Computed values

BiInAsSb in R3m, on the lattice of BiAlAsSb
functional: PBEsol
mean density of states in a window of roughly ±0.2 eV centred on E_F: 0.543 states/eV per atom

orthorhombic CoPt2NiAl4 in Amm2, orthorhombic
functional: r²SCAN
mean density of states in a window of roughly ±0.2 eV centred on E_F: 0.410 states/eV per atom

hexagonal WNbS2Te2 in P-6m2, hexagonal
functional: rev-vdW-DF2
mean density of states in a window of roughly ±0.2 eV centred on E_F: 0.776 states/eV per atom

rhombohedral Cd2SbBr in R-3m, rhombohedral
functional: TPSS
mean density of states in a window of roughly ±0.2 eV centred on E_F: 0.254 states/eV per atom
avg. Fermi velocity v_F: 7.119 10⁵ m/s

tetragonal RhCuAl4 in P4/mmm, tetragonal, external pressure of 6 GPa
functional: LDA
mean density of states in a window of roughly ±0.2 eV centred on E_F: 0.446 states/eV per atom

In2GaFeTe6 in P-6m2
functional: r2SCAN+rVV10
mean density of states in a window of roughly ±0.2 eV centred on E_F: 0.441 states/eV per atom
spin polarization ratio near the Fermi energy: 4.13 %
maximum local spin moment: 2.818 μ_B

orthorhombic tungsten diphosphide, under uniaxial strain of -2.4% in the [100] direction
functional: LDA
mean density of states in a window of roughly ±0.2 eV centred on E_F: 0.167 states/eV per atom
strain-induced change in total energy: 7.888 meV atom⁻¹
uniaxial stress σ (positive in tension): -7.277 GPa

monoclinic PdPtGeSi in Pm, monoclinic, +1% (001) biaxial strain
functional: SCAN
mean density of states in a window of roughly ±0.2 eV centred on E_F: 0.234 states/eV per atom

trigonal AuCuSn2 in P-3m1, trigonal, -2.4% (10-10) biaxial strain
functional: PBEsol
mean density of states in a window of roughly ±0.2 eV centred on E_F: 0.317 states/eV per atom
avg. Fermi velocity v_F: 11.54 10⁵ m/s
strain-induced change in total energy: 7.113 meV atom⁻¹
mean in-plane stress σ_∥ (positive = tensile): -2.600 GPa

Rh6PbGe in P-6m2, -1.2% biaxial strain in the (0001) plane
functional: PBE
mean density of states in a window of roughly ±0.2 eV centred on E_F: 0.836 states/eV per atom
strain-induced change in total energy: 4.825 meV atom⁻¹
mean in-plane stress σ_∥ (positive = tensile): -4.307 GPa

rhombohedral InCo3BiS2 in R-3m, rhombohedral, (0001)-plane biaxial strain: +3%, cell clamped out of plane
functional: PBE
mean density of states in a window of roughly ±0.2 eV centred on E_F: 0.419 states/eV per atom
spin polarization ratio near the Fermi energy: 40.69 %
maximum local spin moment: 0.367 μ_B

rhombohedral AlCu in R-3m, rhombohedral, uniaxial strain ∥ [0001]: +2.4%, transverse dimensions constant
functional: PBEsol
mean density of states in a window of roughly ±0.2 eV centred on E_F: 0.305 states/eV per atom
avg. Fermi velocity v_F: 9.517 10⁵ m/s
strain-induced change in total energy: 5.908 meV atom⁻¹
uniaxial stress σ (positive in tension): 6.028 GPa